| Formula | Symmetry | System | Functional | Remark | Result |
|---|---|---|---|---|---|
| Ba₂TiSnO₆ | P4/mmm, No. 123 | - | rigid-ion Morse (force field) | - | mean atomic volume 13 A^3/atom |
| AuAg₂CuIn₁₂ | Pmm2, No. 25 | ε_biax = -1.6% in the (100) plane | DFT (PBEsol) | doubtful | strain energy 3.008 meV per atom |